Crystal  System  Theory  Remark  Cell parameter a [Å]  Unit cell parameter b [Å]  Lattice parameter c [Å]  Cell volume divided by the number of formula units [Å^3]  Average bond angle at the anions bridging octahedra [deg]  Maximum angular distortion of the unit cell from 90° [deg]
perovskite (BaTiO₃)_8 containing 4 Ba-site La and 4 Ti-site Ga  one quasi-random cell, stress-free, space group Cc, pseudocubic axes a ≤ b ≤ c  r2SCAN+rVV10  not checked against measurements  3.927  3.927  3.952  60.94  171.3  0.1